Computed values

Within PBEsol ΔSCF on r2SCAN geometries, an Al atom (bonded to 5 O at 1.81 to 1.95 Å; bonded to the added O; 3.0 Å into the amorphous Al2O3 from the electrode's outer plane) at interstitial O (1.3 Å outside the electrode's outer plane) in a stack of amorphous Al2O3 sandwiched between W(110) electrodes with 6.2 additional O atoms/nm² (remark: atoms' shifts narrowly missed their lab check; one small model of the interface; the stack has a lower, rebuilt form; the oxide's binding energies are probably too high) is found to have an Al 2p XPS peak position in binding energy (E_F = 0, calibrated to one measured peak) of 75.42 eV.